Simulation summary

K2AgGaH6 (Fm-3m), external pressure of 3 GPa | MACE-MPA-0 (machine-learned potential) | V/N 12 Å³/atom
ReMoO6 (P4/nmm) | HSE06 | theoretical energy gap 0.0 eV